Crystal, Space group, System, Functional, Remark, Result, experimental value
PbCdTe2, R3m, "2D slab, 3-layer", r2SCAN, doubtful, electron affinity (EA) 4.2 eV, -
Sc3RuC4, Immm, "(100) surface, 4.9 Å film", r2SCAN, -, WF 3.6 eV, -
ordered In0.5Ga0.5AlO3, Cm, -, revPBE, -, me* 0.28 mₑ, -
MoPt2-type VPt2 (001) surface, -, film 16.8 angstroms in thickness, PBEsol, -, WF 5.3 eV, -
ordered HfSn0.5Si0.25Ge0.25O4, P-4m2, -, MACE-MPA-0 (machine-learned potential), -, ω_max(Γ) of the simulation cell 939.5 cm^-1, -
oP10-FeB4, -, -, WC, -, density of states within about 0.2 eV of the Fermi energy 0.329 states/eV per atom, -
Cd2Zn3S3Te2, R3m, "(11-20) surface, 6.3 Å film", PET-OMat-S (machine-learned potential), -, E_surf 0.2 J m⁻², -
WC-type NbN (11-20) surface, -, film 4.4 angstroms in thickness, PBE, -, WF 3.8 eV, NbN (phase not stated): work function = 3.92 eV
TaWN2, Pmm2, "Cl substituting for N (next to 4 Ta and 2 W), 1 in 16", PBEsol, -, ΔE_sub 5.9 eV, -
Li2BiNbO6 (11-20) surface, R-3, film 10.3 angstroms in thickness, LDA, -, electron affinity (EA) 6.4 eV, -
Si4CGe3, Pm, "neutral vacancy on the carbon sublattice (site 2 of 2), 32-atom supercell", PBE, doubtful, net spin magnetization integrated over the cell 0.147 Bohr magnetons; maximum spin magnetic moment on a single atom 0.025 Bohr magnetons, -
ordered GaP0.2As0.4Sb0.4, R3m, -, SevenNet-0 (machine-learned potential), without LO-TO splitting, top zone-centre optical mode 338 cm^-1, -